Calculated properties

* TaNbTi2C2 in #156, lattice parameters set to TaNbMo2C2 values: DFT (PBEsol) average DOS within approximately ±0.2 eV of the Fermi level 0.937 states/eV per atom, direction-averaged Drude plasma frequency 4.252 eV, bare in-plane plasma frequency ωp,ab 4.302 eV, Drude plasma frequency for light polarized along c 4.150 eV, ⟨ρλ⟩ (orientational average) 8.466 10⁻¹⁶ Ω m², in-plane ρ0 × λ (⊥ c) 8.207 10⁻¹⁶ Ω m²
* B2 CoAl in #221, under +1.2% shear between [110] and [001]: MEAM (force field) strain-induced change in total energy 0.731 meV atom⁻¹, τ_shear 1.671 GPa
* Hf3TaO in #221: DFT (PBEsol) average volume per atom 17 A^3/atom
* GeAs2Te4 in R-3m, +2.4% biaxial strain in the (0001) plane: GW (G₀W₀@r²SCAN) (remark: doubtful) calculated smallest direct gap 0.381 eV
* Tl2VF6 in #225, -0.8% [111] uniaxial strain: MACE-MPA-0 (machine-learned potential) strain-induced change in total energy 0.069 meV atom⁻¹, applied uniaxial stress (σ > 0 for tension) -0.144 GPa
* AlAsSiSe in #156, +2% strain along [11-20], no Poisson relaxation: HISS+SOC calculated smallest direct gap 2.537 eV
* Be2ZnSe2Te in I-4m2: PET-OMat-S (machine-learned potential) heat of formation -0.6 eV/atom
* half-Heusler TaRhSn, (001) in-plane biaxial strain of +3%: r2SCAN meta-GGA average volume per atom 20 A^3/atom